First-principles data

1. reaction cyclo[C(CH3)CH2CH2CHCH]* → MeCpH* + H* on Hf/N-terminated HfN(100), MeCpH: 1-methylcyclopentadiene: optB88-vdW//rev-vdW-DF2 (remark: not checked against measurements) energy change of the surface reaction, each species adsorbed on its own -0.07 eV
2. a single Si adatom on Mo(100): transition-state theory on r2SCAN+rVV10 with PBEsol's prefactor (remark: this method missed its lab check on barriers; the slab's magnetism may be an artefact) jump rate per path along the easiest diffusion direction at 25 °C 9.7e-16 s⁻¹, jump rate per path along the easiest diffusion direction at 100 °C 3.9e-10 s⁻¹, jump rate per path along the easiest diffusion direction at 250 °C 0.00098 s⁻¹, jump rate per path along the easiest diffusion direction at 400 °C 3.4 s⁻¹